formula	symmetry	method	remark	energy of mixing from ScSi2 and ScGa2 in the Cmcm structure [meV/atom]
Sc4Ga3Si5	Cm	r2SCAN+D3(BJ)	doubtful	36.43